First-principles data

Compound  Symmetry  Case  Method  Result  experiment
Tl2Te  R-3m  -  HSE06+D3  D_calc 8.52 g/cm^3; energy relative to competing phases 51 meV per atom  -
RbLi2I2Br  P-4m2  -  r2SCAN+rVV10  D_calc 3.69 g/cm^3; energy relative to competing phases 20 meV per atom; cohesive energy 3.00 eV/atom  -
AlCl3  R-3c  -  r²SCAN  D_calc 2.72 g/cm^3; energy relative to competing phases 147 meV per atom; cohesive energy 3.49 eV/atom  AlCl3 (C2/m): density = 2.44 g/cm³ (288 to 298 K), cohesive energy = 1395.6 kJ/mol (298 K, standard enthalpy of atomisation)
AuAlSeS  R3m  -  r²SCAN  D_calc 6.59 g/cm^3; energy relative to competing phases 45 meV per atom; cohesive energy 3.85 eV/atom  -
Hf2O3Se  P21  -  r2SCAN+rVV10  D_calc 9.12 g/cm^3; energy relative to competing phases 152 meV per atom; cohesive energy 7.24 eV/atom  -
chalcopyrite CdGeP2  -  -  r²SCAN  D_calc 4.56 g/cm^3; energy relative to competing phases -18 meV per atom; cohesive energy 3.10 eV/atom  density = 4.48 g/cm³ (chalcopyrite)
KSrNbWO6  Pmmm  -  optB86b-vdW  D_calc 6.53 g/cm^3; energy relative to competing phases 14 meV per atom; density of states at the Fermi energy 0.25 per eV per atom  -
2H-LiNbS2  P63/mmc  -  r2SCAN+rVV10  D_calc 4.33 g/cm^3; energy relative to competing phases 34 meV per atom; cohesive energy 5.13 eV/atom  -
Mn2Al2HfON4  R3m  -  r²SCAN  D_calc 5.94 g/cm^3; cohesive energy 5.75 eV/atom  -
Cu9Al3Ge  P63/m  -  r²SCAN  D_calc 7.50 g/cm^3; energy relative to competing phases 37 meV per atom; cohesive energy 3.97 eV/atom; density of states at the Fermi energy 0.24 per eV per atom  -
Hg2SiTe4  I-4  -  r2SCAN+rVV10  D_calc 6.95 g/cm^3; energy relative to competing phases -20 meV per atom; cohesive energy 2.48 eV/atom  -
MoRuP2  P63/mmc  -  r²SCAN  D_calc 7.54 g/cm^3; energy relative to competing phases 95 meV per atom; cohesive energy 5.25 eV/atom; density of states at the Fermi energy 0.40 per eV per atom  -
Ge5As4P25  C2  -  r2SCAN+rVV10  D_calc 3.27 g/cm^3; energy relative to competing phases 13 meV per atom; cohesive energy 3.57 eV/atom  -
K6ThB48  Pm-3m  -  r²SCAN  D_calc 2.79 g/cm^3; energy relative to competing phases 31 meV per atom; cohesive energy 5.73 eV/atom; density of states at the Fermi energy 0.13 per eV per atom  -
CaTc2Ge2  C2/m  no spin  r²SCAN  D_calc 6.93 g/cm^3; cohesive energy 4.82 eV/atom; density of states at the Fermi energy 0.576 per eV per atom  -
HfZrRuTe  P4/nmm  -  r²SCAN  D_calc 10.42 g/cm^3; energy relative to competing phases 548 meV per atom; cohesive energy 5.56 eV/atom; density of states at the Fermi energy 0.64 per eV per atom  -